Calculated properties

Q: What does DFT-PBEsol give for Pt₄NiCu₄ (I4/mmm)?
A: The formation energy is -0.07 eV per atom.

Q: What does DFT-HSE06 give for V5S4 (I4/m) (remark: doubtful: it includes the strain energy of another functional's geometry)?
A: The formation energy is -1.07 eV per atom.

When PtTe2 (P-3m1) is measured, the formation enthalpy is -14 kcal/mol (298 K).
Q: What does DFT-PBEsol give for platinum ditelluride (Pnma)?
A: The formation energy is -0.36 eV per atom.

Q: What does rVV10 give for Mo₂SeTe₃ (P2/m)?
A: The formation energy is -0.27 eV per atom.

Q: What does DFT-PBEsol give for LaNi₂Ga (P6₃/mmc)?
A: The formation energy is -0.51 eV per atom.

Task: estimate the optB86b-vdW result for Ta₄Ir (I4/m) (remark: doubtful: it includes the strain energy of another functional's geometry).
Answer: formation energy -0.30 eV per atom

Task: estimate the DFT (LDA) result for Ca₂Sc₃Se₆ (C2/m).
Answer: formation energy -1.92 eV per atom

Q: What does RPA@r2SCAN give for NaAl₂TaO₆ (R-3) (remark: doubtful: it includes the strain energy of another functional's geometry)?
A: The formation energy is -2.95 eV per atom.

Task: estimate the DFT-PBEsol result for InAlO₃ (R3c).
Answer: formation energy -2.32 eV per atom

Task: estimate the optPBE-vdW result for BaPd₂Ga (R-3m) (remark: doubtful: it includes the strain energy of another functional's geometry).
Answer: formation energy -0.69 eV per atom

Q: What does DFT-PBEsol give for Ca2Ni2Zn (Immm)?
A: The formation energy is -0.22 eV per atom.

Q: What does MS1 give for TiAuAl₂ (P4/mmm) (remark: doubtful: it includes the strain energy of another functional's geometry)?
A: The formation energy is -0.63 eV per atom.

Q: What does DFT (LDA) give for Ba₄MnCuSi₆ (Fmm2) (remark: not the ground state; doubtful: it includes the strain energy of another functional's geometry)?
A: The formation energy is -0.32 eV per atom.

Task: estimate the MACE-MPA-0 (machine-learned potential) result for Be₄SeO₇ (R3).
Answer: formation energy -1.21 eV per atom

Q: What does PET-OMAD-S (machine-learned potential) give for Sr₆RhGa₂ (P-62m)?
A: The formation energy is -0.23 eV per atom.

Task: estimate the DFT-r2SCAN result for Y4CoPd (C2/c).
Answer: formation energy -0.31 eV per atom